DFT results

Calculations on Ir2PtNiSi4 (Pm) with PBE yield an average DOS within approximately ±0.2 eV of the Fermi level of 0.192 states/eV per atom.
Calculations on MoIn4 (Immm) (under 2 GPa) with PBEsol yield an average DOS within approximately ±0.2 eV of the Fermi level of 0.623 states/eV per atom, a spin polarization ratio near the Fermi energy of -3.74 % and a highest spin magnetic moment among all atomic sites of 0.881 Bohr magnetons.
Calculations on RuRhAl2 (Fm-3m) (same cell size and shape as RuCoAl2) with PBEsol yield an average DOS within approximately ±0.2 eV of the Fermi level of 0.264 states/eV per atom, an average vF of 8.433 10⁵ m/s, a Voigt–Reuss–Hill shear modulus of 155.5 GPa, an E_Hill of 395.2 GPa, a c11 of 494.9 GPa and a c12 of 184.3 GPa.
Calculations on NiZnGa4 (C2/m) with LDA yield an average DOS within approximately ±0.2 eV of the Fermi level of 0.320 states/eV per atom.
Calculations on Ag4CuInSn2 (Pm) (biaxially strained by -1% in the (010) plane) with PBEsol yield an average DOS within approximately ±0.2 eV of the Fermi level of 0.315 states/eV per atom and a mean biaxial stress (tension positive) of -0.927 GPa.
With PBEsol, we obtain for TaTi3Si4 (Pmmm) (-1% uniaxial strain along [001]) an average DOS within approximately ±0.2 eV of the Fermi level of 0.604 states/eV per atom, a ΔE vs. the undeformed cell of 0.735 meV/atom and an axial stress under uniaxial loading (tensile positive) of -1.520 GPa.
With PBE, we obtain for SrCd2CO (P3m1) (same cell size and shape as SrZn2CO) an average DOS within approximately ±0.2 eV of the Fermi level of 0.183 states/eV per atom.
Calculations on Sn2SbVO6 (Pmm2) with PBE yield an average DOS within approximately ±0.2 eV of the Fermi level of 0.239 states/eV per atom, a spin polarization ratio near the Fermi energy of 75.33 % and a highest spin magnetic moment among all atomic sites of 0.817 Bohr magnetons.
With PBEsol, we obtain for NiAs-type titanium monoantimonide (+3% strain along the [0001] axis, no transverse cell relaxation) an average DOS within approximately ±0.2 eV of the Fermi level of 0.981 states/eV per atom, an average vF of 2.456 10⁵ m/s, a ΔE vs. the undeformed cell of 8.098 meV/atom and an axial stress under uniaxial loading (tensile positive) of 4.140 GPa.
Calculations on D022 tantalum trialuminide with PBE yield an average DOS within approximately ±0.2 eV of the Fermi level of 0.166 states/eV per atom, an average vF of 3.449 10⁵ m/s, a ħω_p (directional average) of 1.978 eV, an ωp (basal plane) of 1.918 eV, a Drude ħω_p (c-axis component) of 2.092 eV and a mean ρ0 × λ over crystal directions of 47.78 10⁻¹⁶ Ω m².
Calculations on Pt2Ni2GeSi3 (Pm) (uniaxial strain ε = +1.5% along [010]) with AM05 yield an average DOS within approximately ±0.2 eV of the Fermi level of 0.238 states/eV per atom.
With PBEsol, we obtain for CrZn3As2Cl2 (Cmm2) ([010]–[001] shear strain: +2.25%) an average DOS within approximately ±0.2 eV of the Fermi level of 0.245 states/eV per atom, a spin polarization ratio near the Fermi energy of 84.18 %, a highest spin magnetic moment among all atomic sites of 3.305 Bohr magnetons, a ΔE vs. the undeformed cell of 0.811 meV/atom and a shear stress of 0.584 GPa.
Calculations on OsPt2 (Immm) with r2SCAN yield an average DOS within approximately ±0.2 eV of the Fermi level of 1.301 states/eV per atom and an average vF of 3.558 10⁵ m/s.
With SCAN, we obtain for MnFeCo3Ni3 (P-4m2) an average DOS within approximately ±0.2 eV of the Fermi level of 0.682 states/eV per atom, a spin polarization ratio near the Fermi energy of -56.62 % and a highest spin magnetic moment among all atomic sites of 3.435 Bohr magnetons.
Calculations on InAlNSb (P3m1) (+1.5% shear strain between [11-20] and [1-100]) with r2SCAN yield an average DOS within approximately ±0.2 eV of the Fermi level of 0.205 states/eV per atom.
Calculations on IrMn (P4/mmm) with rSCAN (remark: not the ground state) yield an average DOS within approximately ±0.2 eV of the Fermi level of 0.757 states/eV per atom, an average vF of 5.081 10⁵ m/s, a spin polarization ratio near the Fermi energy of 20.36 % and a highest spin magnetic moment among all atomic sites of 3.143 Bohr magnetons.
Calculations on α-tin with PBE+SOC (remark: doubtful) yield an average DOS within approximately ±0.2 eV of the Fermi level of 0.067 states/eV per atom.
Calculations on TaNbW5Mo (R3m) (biaxially strained by -1.6% in the (0001) plane) with PBEsol (remark: doubtful) yield an average DOS within approximately ±0.2 eV of the Fermi level of 0.389 states/eV per atom.
Calculations on LiGaGe (P6_3mc) (under biaxial strain of +2% in the (0001) plane, other dimensions fixed) with rSCAN yield an average DOS within approximately ±0.2 eV of the Fermi level of 0.042 states/eV per atom, a ΔE vs. the undeformed cell of 7.052 meV/atom and a mean biaxial stress (tension positive) of 3.127 GPa.
Calculations on Ta3Nb3CN2 (P3m1) with LDA yield an average DOS within approximately ±0.2 eV of the Fermi level of 0.381 states/eV per atom.
Calculations on ZrFe2 (Fd-3m) (same cell size and shape as ZrV2) with PBEsol yield an average DOS within approximately ±0.2 eV of the Fermi level of 0.707 states/eV per atom, a spin polarization ratio near the Fermi energy of -5.91 % and a highest spin magnetic moment among all atomic sites of 2.122 Bohr magnetons. Experiment gives unstrained ZrFe2 (MgCu2 type, Fd-3m) an ordered moment of 1.56 μB (for Fe).
Calculations on ordered Si0.5Sn0.5 (P6_3/mmc) with PBEsol yield an average DOS within approximately ±0.2 eV of the Fermi level of 0.522 states/eV per atom, an average vF of 10.55 10⁵ m/s and an energy relative to the P3m1 phase of 164.1 meV/atom.
Calculations on MnNiP (P-62m) (biaxially strained by -0.8% in the (11-20) plane) with PBE yield an average DOS within approximately ±0.2 eV of the Fermi level of 0.618 states/eV per atom, a spin polarization ratio near the Fermi energy of -59.47 % and a highest spin magnetic moment among all atomic sites of 2.553 Bohr magnetons.
Calculations on BaZn2Si2 (Imm2) with PBE yield an average DOS within approximately ±0.2 eV of the Fermi level of 0.258 states/eV per atom.
With r2SCAN, we obtain for Fe2Pt3Co3 (P4mm) an average DOS within approximately ±0.2 eV of the Fermi level of 0.598 states/eV per atom, a spin polarization ratio near the Fermi energy of -45.83 % and a highest spin magnetic moment among all atomic sites of 3.179 Bohr magnetons.
Calculations on Al (aluminum) with PBE yield an average DOS within approximately ±0.2 eV of the Fermi level of 0.390 states/eV per atom, an average vF of 15.01 10⁵ m/s, a Voigt–Reuss–Hill shear modulus of 36.56 GPa, an E_Hill of 96.02 GPa, a c11 of 128.6 GPa and a c12 of 64.24 GPa. In experiments on Al (Fm-3m), the shear modulus is 26 GPa (fcc), the Young's modulus is 68.9 GPa (wire), the C11 is 108 GPa (fcc) and the C12 is 61.3 GPa (cubic, single crystal, 298 K).
Calculations on FePd3 (Pmmm) (same cell size and shape as FeCo3) with WC yield an average DOS within approximately ±0.2 eV of the Fermi level of 0.787 states/eV per atom, an average vF of 4.054 10⁵ m/s, a spin polarization ratio near the Fermi energy of -1.13 % and a highest spin magnetic moment among all atomic sites of 2.715 Bohr magnetons. Measurements on unstrained FePd3 (Cu3Au type, Pm-3m) find an ordered moment of 2.72 μB (for Fe, ordered state).
With PBE, we obtain for NiCu3 (Cmmm) an average DOS within approximately ±0.2 eV of the Fermi level of 0.507 states/eV per atom and an average vF of 4.871 10⁵ m/s.
With PBEsol, we obtain for Ba2BiNbO6 (P4/mmm) (under 6 GPa) (remark: doubtful) an average DOS within approximately ±0.2 eV of the Fermi level of 0.137 states/eV per atom.
With PBE+U, we obtain for CaCuOSe (Pmmm) (same cell size and shape as CaCuOS) (remark: doubtful) an average DOS within approximately ±0.2 eV of the Fermi level of 0.299 states/eV per atom.
Calculations on ordered Zr0.5Ti0.5N (P-6m2) with PBEsol yield an average DOS within approximately ±0.2 eV of the Fermi level of 0.287 states/eV per atom and an average vF of 4.145 10⁵ m/s.
Calculations on Sr2TiRuO6 (P4/mmm) with PBE yield an average DOS within approximately ±0.2 eV of the Fermi level of 0.389 states/eV per atom.